When V substituting for Nb in NbCrN [P4/nmm] (25% V) is calculated with HSE, the density of states within about 0.4 eV of the Fermi level is 0.309 states/eV per atom.
We ran SevenNet-0 (machine-learned potential) on the Lu-Y-Fe-Co compound LuY2Fe3Co6 [R-3m] and found that its elastic constant C44 is 28.44 GPa, its highest zone-centre vibration of the computed cell is 255.0 cm⁻¹, its Poisson's ratio (Hill average) is 0.352, its longitudinal speed of sound in a polycrystal is 4.095 km/s, its transverse speed of sound in a polycrystal is 1.959 km/s and its elastic Debye temperature is 268.4 K.
We ran vdW-DF-cx on Hg replacing In (Hg_In) in Pt-In compound Pt7In [Fm-3m] (substituted fraction x = 1/4) and found that its density of states within about 0.4 eV of the Fermi level is 1.040 states/eV per atom.
When the (010) surface of Hg2Zn3Te5 [Cm] (4.4 Å film) is calculated with r²SCAN, the surface energy is 0.19 J/m².